DFT results

GdNbO4 in C2/c, +1% uniaxial strain along [010] by r2SCAN -> mh* (harmonic average over directions) 1.659 m₀, max. atomic spin moment ms 6.934 Bohr magnetons, energy difference ΔE with respect to the unstrained lattice 0.701 meV/atom, axial stress under uniaxial loading (tensile positive) 1.757 GPa
CaRhFeGe2 in I-4m2, No. 119 by vdW-DF-cx -> electronic DOS in a window of about ±0.2 eV centered on the Fermi energy 0.636 states/eV per atom, spin polarization near the Fermi level -33.94 %, max. atomic spin moment ms 0.506 Bohr magnetons
VPtSe2Te2 in P-3m1, No. 164 by r²SCAN+rVV10 -> volumetric mass density 7.808 g/cc, average nearest-neighbor distance 2.615 angstrom, lattice parameter a 3.734 angstrom, lattice parameter c 11.61 angstrom, average of the 6 shortest interatomic distances from the V site 2.713 angstrom
CrPd3 in I4/mmm, No. 139 by r²SCAN+SOC -> net magnetization 0.8 μ_B/atom
GaBr2 in C2/m, at 6 GPa by evGW0@PBEsol -> threshold energy for strong absorption (10 per micrometer) 4.764 eV, reflectivity at 589 nm 13.24 %, 589 nm refractive index 2.144, imaginary refractive index (589 nm) 0.000, 193 nm refractive index 2.510, imaginary refractive index (193 nm) 1.016
Au3Cu7 in C2/m, No. 12 by PBEsol -> V/N 13 Å³ per atom
LuRu2GeC in Cmcm by PET-OMat-S (machine-learned potential) -> bulk modulus B0 169 GPa
Ru2CuNiAl4 in P4mm, No. 99 by r2SCAN -> bulk modulus B0 180 GPa
Sc2SiSe in R-3m, No. 166, at the lattice parameters of Sc2SiS by PBEsol -> calculated band gap 0.0 eV
Mg2Cd5STe6 in Cm, No. 8, -2% strain applied along the [010] axis by PBEsol -> effective mass of electrons 0.10 m₀
MnFe2PtCo2 in P4mm, No. 99 by PBEsol (remark: doubtful) -> V/N 12 Å³ per atom
Sr4SnGeO8 in Cmmm by M06-2X -> calculated band gap 8.0 eV
Ge2Te3 in P-31m, +1% uniaxial strain along [0001] by HSE06 -> calculated band gap 0.0 eV
TaWMo2S8 in Cm, No. 8, (100) biaxial strain, ε = -2.4% by GFN1-xTB (tight binding) -> V/N 16 Å³ per atom
Ti6IrBi in Pm-3, No. 200, under 6 GPa pressure by r²SCAN+SOC -> V/N 16 Å³ per atom
Ca2HgO3 in P-3m1, No. 164 by LDA+U (remark: doubtful) -> mh* (harmonic average over directions) 0.760 m₀
Si4CSn3 in Pmm2, No. 25, (001) biaxial strain, ε = +2% by TM -> calculated band gap 0.0 eV
KVN2 in Fd-3m by PET-OMat-S+D3(BJ) (machine-learned potential) -> V/N 18 Å³ per atom
H4MnP3NS6 in R3, No. 146 by PBEsol -> elastic constant C44 6.49 GPa, max. atomic spin moment ms 4.140 Bohr magnetons, Poisson's ratio (Voigt–Reuss–Hill average) 0.270, longitudinal wave speed cL in a polycrystal 4.040 km s⁻¹, polycrystalline transverse sound velocity 2.267 km s⁻¹, Debye characteristic temperature from elastic data 296.1 K
Ga2ScAl3N4P2 in Cm, -1% biaxial strain in the (001) plane by N12 -> V/N 14 Å³ per atom
TiIrGe in P-6m2, No. 187 by r2SCAN -> formation energy from the elements -0.8 eV/atom
Rh7Al in Fm-3m, No. 225, (001) biaxial strain, ε = -1.5% by LDA -> electronic DOS in a window of about ±0.2 eV centered on the Fermi energy 0.983 states/eV per atom
Nb2Sn3Se10 in C2/m, No. 12, at the lattice parameters of Nb2Sn3S10 by r2SCAN -> electronic DOS in a window of about ±0.4 eV centered on the Fermi energy 0.305 states/eV per atom
PbSnSe2 in Amm2, -1% uniaxial strain along [010] by rev-vdW-DF2 -> energy difference ΔE with respect to the unstrained lattice 0.509 meV/atom, axial stress under uniaxial loading (tensile positive) -0.511 GPa
Zr3S5Se in R3, No. 146 by HSE06 -> calculated minimum direct energy gap 2.137 eV
Mn4Co3Pt in P4/mmm, No. 123 by r2SCAN (remark: without LO-TO splitting) -> highest optical phonon frequency at Γ 313 cm-1
Mn2AlInN in P4/mmm, No. 123, at the lattice parameters of Mn2FeInN by PBEsol -> calculated band gap 0.0 eV
Zr2ZnAl in Pmmm, No. 47 by RPA@r²SCAN -> formation energy from the elements -0.4 eV/atom
CoNi2Ga in P4/mmm by r2SCAN -> elastic constant C12 150.6 GPa, elastic constant C13 163.4 GPa, elastic constant C33 261.4 GPa, elastic constant C44 124.0 GPa, max. atomic spin moment ms 1.791 Bohr magnetons, orbital moment of the most magnetic element 0.075 Bohr magnetons
C10H6Cl2N2S2 in P-1, No. 2, under 3 GPa pressure by HSE06+D3 -> effective mass of electrons 0.81 m₀
Na2Cu3O4 in Immm by PBEsol -> V/N 11 Å³ per atom
Ba2Ge2AsP3 in C2, No. 5, -1.6% strain applied along the [001] axis by M11 -> calculated band gap 4.7 eV